DFT results

## gaseous Sc(allyl)3, name: tris(allyl)scandium
ωB97X-D3(BJ) results
zero-point energy correction: 5.680 eV